Simulation summary

AuGaSe2 [Ibam, #72] (orbitals: Au Ga Se) was studied in r²SCAN+rVV10, where its monolayer VBM Se(p) fraction equals 28 %, its monolayer CBM Au(s) fraction equals 0.0 %, its Au d-projected weight of the lowest unoccupied states in a free-standing layer equals 0.0 %, its monolayer CBM Ga(s) fraction equals 33 %, its Ga p contribution to the monolayer conduction band minimum equals 0.0 % and its monolayer CBM Se(s) fraction equals 0.0 %.

TbFe2H2 [I-4] was studied in DFT-PBE (remark: 4f moments left out), where its highest magnetic moment on any atom equals 1.63 μB, its saturation magnetization equals 0.70 T, its spin polarization ratio at the Fermi energy (absolute value) equals 53 % and its ferromagnetic stabilization energy relative to the lowest competing magnetic order equals 91 meV per magnetic atom.

ZrSnCl6 [R-3] was studied in G0W0 with the Bethe-Salpeter equation (from r²SCAN), where its G0W0-BSE energy of the first direct exciton equals 3.71 eV and its theoretical electron–hole binding energy counted in the optical gap E_opt equals 0.50 eV.

BaMg(CO3)2 [P63/m] was studied in DD-r²SCANH with spin-orbit coupling, where its theoretical bandgap energy equals 8.50 eV.

Within DFT (r2SCAN), CaFe3N4 [I-42m] is found to have a crystallographic density D_x of 4.62 g cm⁻³, an atomization energy per atom of 4.70 eV atom⁻¹ and a DOS at E_F of 0.304 per eV per atom.

Within r²SCAN linear response, La2MnAs2Se [Pmmn] (transition: Néel) is found to have a paramagnetic Curie temperature θ_p from linear-response theory of -1566 K, an energy width of the spin-wave dispersion from a linear-response (LR) calculation of 128 meV and a linear-response magnon speed of 41.7 km s⁻¹.

Within DFT (r2SCAN), BiFeO3 [Pcca] is found to have a crystallographic density D_x of 7.27 g cm⁻³, a formation energy ΔE_cp relative to the most competing phases of 3 meV atom⁻¹ and an atomization energy per atom of 4.58 eV atom⁻¹. In the lab, BiFeO3 (R3c) shows a density of 8.38 g/cm³ (bulk).

Be(HCO3)(OH) [Cc, #9] was studied in hybrid DFT (HSE06), where its E_form equals -1.61 eV atom⁻¹.

Li2AuSb [F-43m, #216] was studied in hybrid DFT (HSE06), where its magnetic moment per atom equals 0.00 μB/atom.

Within hybrid DFT (HSE06), Rb3As7 [P-1] is found to have a theoretical bandgap energy of 2.08 eV.

Within DFT (r2SCAN), ZrAu4 [Pnma] is found to have a magnetic moment per atom of 0.00 μB/atom.

MnPt6Zn [Fm-3m, #225] was studied in DFT (r2SCAN), where its highest magnetic moment on any atom equals 4.07 μB, its saturation magnetization equals 0.00 T, its spin polarization ratio at the Fermi energy (absolute value) equals 0.0 % and its ferromagnetic stabilization energy relative to the lowest competing magnetic order equals -40.9 meV per magnetic atom.